r2SCAN+rVV10 run on HfO2(-111) (monoclinic, fluorinated surface, 18.3 F/nm²), reaction Hf(HCOO)* + 3 F* → Hf vacancy + HfF3(HCOO)(g) at a top Hf atom (originally bonded to already come out onto the surface, 6.3 Å from its site, and has 6 F), rebuilt surface structure, A_cell = 1.31 nm² (remark: not checked against measurements; the surface has many rebuilt forms, and lower ones may exist; the surface is metastable, as it has a lower form) finished: desorption energy of the etch product = 3.11 eV
ωB97M-V//r2SCAN+rVV10 run on amorphous AlF3, reaction AlBr2* + F* → Al vacancy + AlFBr2(g) at a top Al atom (originally bonded to 5 F), 1.39 nm² surface cell (remark: not checked against measurements; one site of one small amorphous model) finished: desorption energy of the etch product = 3.84 eV